DFT results

Crystal, System, Method, Length of the new O-Co bond in the product [Å]
"wz-CoO(0001) with 5.7 bridging OH nm⁻², as a model of the native oxide on cobalt", "reaction C3H9OSi* + H2O → C3H10OSi + OH* at a full inhibitor layer of (dimethylamino)trimethylsilane (bound by SiMe3(NMe2) + H* → SiC3H9* + C2H7N; 2.8 per nm²), simulation cell cross-section 1.40 nm²", r2SCAN+rVV10, 2.20